Computed values

Task: estimate the r2SCAN result for a (1 1 1)-oriented surface of Cs2ThI6 (cesium thorium iodide) in Fm-3m (6.9 Å thick).
Answer: ionization potential 6.3 eV

Task: estimate the MS0 result for a (1 0 0)-oriented surface of MgAg2SiS4 in I-42m (13.7 Å thick).
Answer: ionization potential 6.4 eV

Q: What does r2SCAN give for a (0 1 0)-oriented surface of SiGe in Cm (H-passivated thin film, t = 5.9 Å)?
A: The ionization potential is 4.8 eV.

Q: What does r2SCAN give for a (1 0 0)-oriented surface of K2CdSiTe4 in I-42m (4.2 Å thick)?
A: The ionization potential is 5.3 eV.